Computed values

α-quartz silicon dioxide, native Si interstitial ($\mathrm{Si_{i}}$), charge +1, spin 1/2, about C1 symmetry, nucleus: O with 2 Si at 1.59 to 1.60 Å, 3.29 Å from the atom with the most spin by DFT-HSE06 (remark: the state is in doubt) => net p spin on the atom (in its PAW sphere) 0.019 electrons